TbYNBr3 [C2/m] was studied in r2SCAN+rVV10, where its conduction-band mass along the layers equals 1.3 m0, its electron DOS effective mass equals 1.5 m0, its effective density of states at the conduction band edge at room temperature equals 4.4e+19 cm^-3, its energy of the next conduction band above the lowest one equals 1.31 eV, its hole mass equals 2.7 m0 and its hole mass m_h along the layers equals 1.8 m0. KHIBr [Pm] was studied in r2SCAN+rVV10, where its conduction-band mass along the layers equals 0.50 m0, its electron DOS effective mass equals 0.42 m0, its effective density of states at the conduction band edge at room temperature equals 6.8e+18 cm^-3, its energy of the next conduction band above the lowest one equals 0.86 eV, its hole mass equals 0.87 m0 and its hole mass m_h along the layers equals 2.0 m0. C7H14AgF3O3S4Si [P21, #4] was studied in r2SCAN+rVV10, where its conduction-band mass along the layers equals 4.9 m0, its electron DOS effective mass equals 6.0 m0, its effective density of states at the conduction band edge at room temperature equals 3.7e+20 cm^-3, its energy of the next conduction band above the lowest one equals 0.02 eV, its hole mass equals 3.7 m0 and its hole mass m_h along the layers equals 2.4 m0. In2AlSbSe6 [C2/c, #15] was studied in r2SCAN+rVV10, where its conduction-band mass along the layers equals 0.32 m0, its electron DOS effective mass equals 0.97 m0, its effective density of states at the conduction band edge at room temperature equals 2.4e+19 cm^-3, its energy of the next conduction band above the lowest one equals 0.39 eV, its hole mass equals 1.3 m0 and its hole mass m_h along the layers equals 1.3 m0.